When the H-elimination step cyclo[C(CH2)CHCHCHCH]* → cyclo[C(CH)CHCHCHCH]* + H* on an Ir(211) slab is calculated with harmonic transition-state theory on rev-vdW-DF2 (remark: this method missed its lab check on barriers), the log10 of the forward rate constant in s⁻¹ (200 °C) is 5.6, the log10 of the forward rate constant in s⁻¹ (300 °C) is 6.8, the log10 of the forward rate constant in s⁻¹ (400 °C) is 7.7, the log10 of the backward rate constant in s⁻¹ (300 °C, per site at unit coverages) is 7.3 and the log10 of the reaction probability per collision from the gas (300 °C) is 0.0.